Task: estimate the PBEsol result for PtIr7Ge7Si [Cm] (in the PtNi7Ge7Si lattice).
Answer: mean NN distance 2.373 angstrom and mean bond length between the Ir site and its 10 nearest neighbours 2.573 angstrom

Task: estimate the PBEsol result for Sb2GeO5 [Cmc2_1] (shear strain of +0.75% between the [100] and [001] directions).
Answer: mean NN distance 1.892 angstrom, shortest O–neighbor distance in the first coordination shell 1.765 angstrom and d_max from O to its first coordination shell 2.321 angstrom

Q: What does PBEsol give for a freestanding sheet of HfSeTe (ε_biax = +1.5% in plane)?
A: The mean NN distance is 2.731 angstrom, the distance between the outermost atomic planes is 3.284 angstrom, the shortest Te–neighbor distance in the first coordination shell is 2.884 angstrom and the d_max from Te to its first coordination shell is 2.884 angstrom.

Q: What does PBE give for Ga2O3 [R3m] (in the Al2O3 lattice)?
A: The mean NN distance is 1.883 angstrom and the average distance from the Ga site to the atoms in its nearest-neighbour shell is 1.923 angstrom.

Q: What does PBE give for SrN2 [I4/mmm] (in the CaN2 lattice)?
A: The mean NN distance is 1.616 angstrom and the mean bond length between the Sr site and its 10 nearest neighbours is 2.580 angstrom.

Task: estimate the r2SCAN result for Ba2PbWO6 [I4/m] (in the Ba2CaWO6 lattice).
Answer: mean NN distance 2.099 angstrom and mean bond length between the Pb site and its 6 nearest neighbours 2.388 angstrom

Q: What does r2SCAN give for ZrSi [Pnma] (on the lattice of TiSi)?
A: The mean NN distance is 2.462 angstrom and the mean bond length between the Zr site and its 7 nearest neighbours is 2.624 angstrom.

Q: What does r2SCAN give for SnMgSeTe [P3m1] (in the PbMgSeTe lattice)?
A: The mean NN distance is 2.735 angstrom and the mean bond length between the Sn site and its 4 nearest neighbours is 2.984 angstrom.